Li3CoF6 (C2/m) by r2SCAN+U -> calculated bandgap energy 2.47 eV
B2 ScZn (Pm-3m) by PBE -> calculated bandgap energy 0.00 eV
CaSn3I8 (R-3m) by HSE06 -> calculated bandgap energy 2.45 eV
rubidium tetrahydroborate (Fm-3m) by HSE06 -> calculated bandgap energy 6.78 eV